DFT results

formula, symmetry, theory, remark, result
tetragonal TaVMn₄Ga₂, I4/mmm, LDA, doubtful: the result may owe much to the strain of another method's geometry, average DOS within approximately ±0.4 eV of the Fermi level 0.820 states/eV per atom; degree of spin polarisation around EF -52.38 %; maximum spin magnetic moment on a single atom 1.469 μB
SrFeCoSi2, F222, optPBE-vdW, -, average DOS within approximately ±0.4 eV of the Fermi level 0.608 states/eV per atom
AlInGaBSb3As, Pm, GGA-PBEsol, -, "average DOS within approximately ±0.4 eV of the Fermi level 0.109 states/eV per atom; max. Γ phonon freq. (computed cell) 516.8 cm^-1; energy of mixing ΔE_mix (reference states: AlInGaBAs₄ and AlInGaBSb₄, both in space group Pm) 46.01 meV atom⁻¹"
CaYTeSe, Cm, HSE, -, average DOS within approximately ±0.4 eV of the Fermi level 0.347 states/eV per atom
LaRh2NiB, P4/mmm, HSE12, -, average DOS within approximately ±0.4 eV of the Fermi level 0.134 states/eV per atom
monoclinic Ge₅Se₆, C2/m, r²SCAN, -, average DOS within approximately ±0.4 eV of the Fermi level 0.403 states/eV per atom; max. Γ phonon freq. (computed cell) 212.2 cm^-1
cubic La₃AlC, Pm3̄m, LDA, -, average DOS within approximately ±0.4 eV of the Fermi level 0.802 states/eV per atom
cubic NiPd₃Si₈, Pm3̄m, LDA, doubtful, "average DOS within approximately ±0.4 eV of the Fermi level 0.317 states/eV per atom; energy of mixing ΔE_mix (reference states: NiSi₂ and PdSi₂, both in space group Fm3̄m) 9.584 meV atom⁻¹"
B1 HfC, -, WC, -, average DOS within approximately ±0.4 eV of the Fermi level 0.148 states/eV per atom
orthorhombic W₂IrRh₅, Amm2, BEEF-vdW, -, "average DOS within approximately ±0.4 eV of the Fermi level 0.750 states/eV per atom; energy of mixing ΔE_mix (reference states: WIr₃ and WRh₃, both in space group P63/mmc) -5.386 meV atom⁻¹"
monoclinic Ni₃PdAg, C2/c, r²SCAN, -, "average DOS within approximately ±0.4 eV of the Fermi level 0.905 states/eV per atom; degree of spin polarisation around EF -67.81 %; max. Γ phonon freq. (computed cell) 263.0 cm^-1; maximum spin magnetic moment on a single atom 0.840 μB; energy of mixing ΔE_mix (reference states: Pd₄Ag and Ni₄Ag, both in space group Immm) 36.83 meV atom⁻¹"
orthorhombic YbAg₂Si₂, Fmmm, GGA-PBEsol, -, average DOS within approximately ±0.4 eV of the Fermi level 2.414 states/eV per atom; max. Γ phonon freq. (computed cell) 486.9 cm^-1